First-principles data

DFT (PBEsol) gives Ni2Pd2GeSi in P4mm (1 + 1 superlattice) a calculated band gap of 0.0 eV.

DFT (PBEsol) predicts that YSiGe in P6/mmm, No. 191 (superlattice with 2/2 periodicity) has a calculated band gap of 0.0 eV.

hybrid DFT (HSE06) predicts that SrCaO2 in R-3m (2 + 2 superlattice) has a calculated band gap of 4.9 eV.

PBEsol+DMFT gives TiNi<sub>2</sub>Al<sub>2</sub> in R3m, No. 160 a calculated band gap of 0.0 eV.

DFT (PBEsol) predicts that In<sub>2</sub>Au<sub>4</sub>BiSb in Amm2, No. 38 (superlattice with 1/1 periodicity) has a calculated band gap of 0.0 eV.

MS-B86bl gives a 2D form of Ni<sub>3</sub>GeTe<sub>2</sub> (2L, θ = 180°, Te atop Ge) a calculated band gap of 0.0 eV.

hybrid DFT (HSE06) gives PtPdNiGa in Pmmm, No. 47 a calculated band gap of 0.0 eV.

DFT (r2SCAN) predicts that β′-NbRu has a calculated band gap of 0.0 eV.

HISS+SOC gives LaPd<sub>2</sub>SbP in P4/nmm, No. 129 a calculated band gap of 0.0 eV.

PBEsol+DMFT gives CoNi in P4/nmm, No. 129 (superlattice with 4/4 periodicity) a calculated band gap of 0.0 eV.

GW (G0W0 from r²SCAN) predicts that SiSe<sub>2</sub> in Ibam, No. 72 has a calculated band gap of 3.6 eV. Experiment gives SiSe2 (phase not stated) a band gap of 2.4 eV.

MGGAC predicts that β-PbO in Pbcm, No. 57 has a calculated band gap of 2.5 eV. In the lab, it shows a band gap of 2.8 eV (massicot (β), approximate value).

DFT (PBEsol) gives wurtzite-derived Mg<sub>2</sub>SbN<sub>3</sub> a calculated band gap of 1.4 eV.

HSE12s gives NiAgIn<sub>4</sub> in P4/nbm, No. 125 (superlattice with 1/1 periodicity) a calculated band gap of 0.0 eV.

DFT (PBEsol) predicts that Mg2RuIrZn2 in Cm (2 + 2 superlattice) has a calculated band gap of 0.0 eV.

DFT (r2SCAN) predicts that ZnSiO<sub>3</sub> in R3c, No. 161 has a calculated band gap of 4.5 eV.